DFT results

[r²SCAN + SOC] monoclinic C10H15NO2S (P21, no. 4): VB spin splitting = 0.00 meV, conduction-band spin splitting = 0.00 meV
[r2SCAN] orthorhombic FrSF5 (Pnma, no. 62): minimum sulfur–fluorine bond distance d_min = 1.61 Å, minimum francium–fluorine bond distance d_min = 3.15 Å
[r2SCAN] tetragonal LaIr2SnSb (P4/nmm, no. 129): Sb-5p N(E_F) per eV per Sb atom = 0.28
[r²SCAN+rVV10] C8H7ClFNO (Cc): ΔE_f = -0.3 eV atom⁻¹
[r2SCAN] tetragonal Y2AgZnAs2O2 (P-4m2, no. 115): per-atom electron population of the occupied Y(4d) states = 1.4, occupied Y 4d band center relative to the Fermi level = -4.27 eV, per-atom electron population of the occupied Ag(4d) states = 9.8, occupied Ag 4d band center relative to the Fermi level = -4.95 eV, per-atom electron population of the occupied Zn(3d) states = 10, occupied Zn 3d band center relative to the Fermi level = -7.28 eV
[r2SCAN] Nb2VRu (P4/mmm), 99Ru Mössbauer spectrum: isomer shift at Ru nuclei with respect to a metallic Ru absorber = 0.16 mm/s, Mössbauer quadrupole coupling of ruthenium = 0.52 mm/s, ruthenium electric field gradient (V_zz) = 6.65 ×10²¹ V/m², Ru quadrupolar asymmetry parameter η_Q = 0.00
[r2SCAN] orthorhombic NdCo2Al8 (Pbam, no. 55): average Bader charge of Nd = 1.24 e, average Bader charge of Co = -4.46 e, average Bader charge of Al = 0.96 e
[r2SCAN] tetragonal ordered Cd0.8Zn0.2O (I4, no. 79): elastic stiffness constant C16 = 4.3 GPa
[r2SCAN] monoclinic Y4Zn2S (C2/m, no. 12): plasma frequency = 2.20 eV, √⟨v_F²⟩ = 3.12 ×10⁵ m/s, figure of merit ρ_0λ = 35.6 ×10⁻¹⁶ Ω m², ħω_p,min = 1.00 eV, largest principal plasma frequency = 3.44 eV, resistivity–mean free path product along the best axis = 15.5 ×10⁻¹⁶ Ω m²
[r²SCAN + SOC] In2HfI6 (R-3): VB spin splitting = 0.00 meV, valence-band linear Rashba/Dresselhaus spin-splitting coefficient = 0.00 eV Å, split-off gap in the conduction band = 0.26 eV, conduction-band spin splitting = 0.00 meV, CB spin-splitting coefficient α = 0.00 eV Å
[r2SCAN] monoclinic ordered Ag2Te0.5Se0.5 (C2/c, no. 15): reflectance at a wavelength of 450 nm = 40 %, reflectance at a wavelength of 550 nm = 38 %, reflectance at a wavelength of 633 nm = 37 %, reflectance at a wavelength of 650 nm = 37 %
[r2SCAN] orthorhombic ordered Mg0.5Zn0.5Al2 (Cmc21, no. 36): imaginary part of the interband dielectric function at 3 eV = 7.6, imaginary part of the interband dielectric function at 5 eV = 1.3
[r2SCAN] trigonal AcPaPt2Ge2 (P-3m1, no. 164): abs. cross section per particle volume (small sphere in water, 400–700 nm) = 14 μm²/μm³, abs. cross section per particle volume (small sphere in water, 700–1350 nm) = 4.6 μm²/μm³
[r2SCAN] monoclinic Tl4Si5O12 (C2/c, no. 15): per-atom electron population of the occupied Tl(6s) states = 1.8, normalized first moment of the occupied Tl 6s projected density of states about the VBM = -2.86 eV, per-atom electron population of the occupied Tl(6p) states = 0.6, normalized first moment of the occupied Tl 6p projected density of states about the VBM = -2.53 eV, per-atom electron population of the occupied Si(3p) states = 0.9, normalized first moment of the occupied Si 3p projected density of states about the VBM = -5.56 eV
[r2SCAN] rhombohedral La4CeTh3N8 (R-3m, no. 166): thorium electric field gradient (V_zz) = 17.0 ×10²¹ V/m², Th quadrupolar asymmetry parameter η_Q = 0.18, Th quadrupolar coupling magnitude = 1276 MHz, highest zero-field quadrupole resonance frequency of the Th nuclei = 380 MHz
[r²SCAN+U] tetragonal CuFeRhO4 (P4122, no. 91): copper electric field gradient (V_zz) = -18.2 ×10²¹ V/m², Cu quadrupolar asymmetry parameter η_Q = 0.03, Cu quadrupolar coupling magnitude = 96.9 MHz, highest zero-field quadrupole resonance frequency of the Cu nuclei = 48.5 MHz, iron electric field gradient (V_zz) = 2.20 ×10²¹ V/m², Fe quadrupolar asymmetry parameter η_Q = 0.71
[r²SCAN+U] monoclinic NaCu3F7 (C2/c, no. 15): sodium electric field gradient (V_zz) = 0.73 ×10²¹ V/m², Na quadrupolar asymmetry parameter η_Q = 0.91, Na quadrupolar coupling magnitude = 1.85 MHz, highest zero-field quadrupole resonance frequency of the Na nuclei = 1.04 MHz
[r²SCAN+rVV10] orthorhombic C4H4AgF4N2NbO (Cmce, no. 64) (remark: elastically unstable): crystal density = 3.08 g cm⁻³
[r²SCAN+rVV10] triclinic C16H14N4O3S (P-1, no. 2): per-atom electron population of the occupied N(2p) states = 3.1, normalized first moment of the occupied N 2p projected density of states about the VBM = -5.58 eV, per-atom electron population of the occupied S(3p) states = 3.9, normalized first moment of the occupied S 3p projected density of states about the VBM = -3.62 eV
[r2SCAN] cubic ScNbRuRh (F-43m, no. 216): unscreened Drude plasma frequency ħω_p = 4.05 eV, lowest plasmon excitation energy = 11.13 eV, solar energy absorption of an opaque layer = 42 %, luminous transmittance of a 10 nm thick film = 23 %, avg. Im ε_inter for λ from 800 to 2500 nm = 39
[r2SCAN] SrHg(SeO3)2 (R-3): energy above the ground-state hull = 75 meV atom⁻¹, atomisation energy per atom = 3.74 eV atom⁻¹, crystal density = 5.68 g cm⁻³, E_form (SOC) = -1.298 eV atom⁻¹
[r2SCAN] TaNi14Ga (P4/mmm): net spin moment = 0.4 μ_B/atom
[HSE06] K3CaHg2F9 (P-3m1): theoretical band gap E_g = 4.0 eV
[r²SCAN+rVV10] monoclinic C7H3F3O2 (P21/c, no. 14): minimum hydrogen–oxygen bond distance d_min = 1.02 Å, minimum carbon–hydrogen bond distance d_min = 1.08 Å, minimum carbon–oxygen bond distance d_min = 1.24 Å, minimum carbon–fluorine bond distance d_min = 1.33 Å, shortest C–C bond length = 1.38 Å
[r2SCAN] monoclinic Na3ScNp2S6 (C2/m, no. 12): net spin moment = 0.7 μ_B/atom
[r2SCAN] Hf2WAl (P4/mmm): lightness (L*) = 75, CIE 1976 a* coordinate = 1, color parameter b* = -2, CIELAB chroma = 2
[r²SCAN+rVV10] triclinic C8H5N4NaO4 (P-1, no. 2): energy above the ground-state hull = 246 meV atom⁻¹, atomisation energy per atom = 5.19 eV atom⁻¹, crystal density = 1.65 g cm⁻³
[r²SCAN+rVV10] K2ReI6 (P21/c): elastic stiffness constant C11 = 19.5 GPa, elastic stiffness constant C12 = 10.1 GPa, elastic stiffness constant C13 = 13.1 GPa, elastic stiffness constant C22 = 18.8 GPa, elastic stiffness constant C23 = 12.2 GPa, elastic stiffness constant C33 = 20.9 GPa
[r2SCAN] Y2Ag3Zn (Pmm2): per-atom electron population of the occupied Y(4d) states = 2.2, occupied Y 4d band center relative to the Fermi level = -2.03 eV, per-atom electron population of the occupied Ag(4d) states = 9.8, occupied Ag 4d band center relative to the Fermi level = -5.17 eV, per-atom electron population of the occupied Zn(3d) states = 10, occupied Zn 3d band center relative to the Fermi level = -7.32 eV
[r2SCAN] cubic HfIr3 (Pm-3m, no. 221): wavelength at the reflectance minimum = 450 nm, minimum reflectance of the dip = 43 %
[r²SCAN shifted to the HSE06 gap] triclinic Li6Nb2O7 (P-1, no. 2): refractive index at 589 nm in a direction 39° from the b axis = 1.97, refractive index (589 nm, 56° from c) = 2.09, refractive index at 589 nm in a direction 39° from the a axis = 2.53
[r2SCAN] monoclinic pentasodium triphosphate (C2/c, no. 15): elastic stiffness constant C46 = 1.6 GPa